DFT results

| crystal | symmetry | case | functional | remark | substitution energy E_sub [eV] |
|---|---|---|---|---|---|
| Sr₅Sn₃ | Fmmm, orthorhombic | Sb atom occupying a Sn lattice site (8-fold site), 1/12 substitution | PBEsol | - | -0.89 |
| Mg3In | P63/mmc | Ge substituting for In, 1 in 12 | OFR2 | doubtful: it includes the strain energy of another functional's geometry | 0.16 |
| InGa₂Al₅P₈ | Pm, monoclinic | B atom occupying an Al lattice site (site 3 of 5), 1/10 substitution | WC | doubtful: it includes the strain energy of another functional's geometry | 1.56 |
| InSbO₃ | - | Hg atom occupying an In lattice site in a sheet, 1/6 substitution | WC | - | 3.95 |
| ZrNb3C4 | R-3m | Si substituting for C (next to 3 Nb and 3 Zr), 1 in 16 | MACE-MPA-0 (machine-learned potential) | - | 2.63 |
| Ca₂CoC₂N₂ | Ibam, orthorhombic | Ga atom occupying a Co lattice site, 1/4 substitution | optB86b-vdW | doubtful: it includes the strain energy of another functional's geometry | 2.75 |
| La₄AgZn₃ | P4/mmm, tetragonal | Sc atom occupying a La lattice site (next to 4 Ag, 6 La and 4 Zn), 1/16 substitution | PBEsol | - | -0.06 |
| TaMoN | P4/nmm, tetragonal | Zr atom occupying a Ta lattice site, 1/8 substitution | LDA | doubtful: it includes the strain energy of another functional's geometry | -1.22 |
| CrTi₂NbN₄ | P2/m, monoclinic | Mo atom occupying a Nb lattice site, 1/4 substitution | r2SCAN+rVV10 | doubtful: it includes the strain energy of another functional's geometry | 1.45 |
| hP12-WB₂ | P6₃/mmc, hexagonal | Cd atom occupying a W lattice site, 1/16 substitution | HSE06 | - | 4.33 |
| CsLiHgTe₂ | I-4m2, tetragonal | Na atom occupying a Li lattice site, 1/5 substitution | PBEsol | - | 0.33 |
| Zn₃S₂Se | P3m1, trigonal | Cl atom occupying a Se lattice site, 1/4 substitution | PET-OMat-S (machine-learned potential) | - | 0.51 |